First-principles data

We ran PBEsol on aluminum segregated at the Ir(111)∥TiN(001) coincidence interface (one solute per 1.02 nm² of interface, lattice-matched at 16:11 surface cells with a 4.3° twist, mismatch strain of 3.6% and 0.3% taken up by TiN) (remark: the same calculation in r2SCAN missed its lab check; an idealized interface, with no sites tried inside the TiN) and found that its Rice-Wang change in cleavage work per impurity atom (negative when embrittling), impurity left on the TiN side of the cleaved interface is 2.68 eV.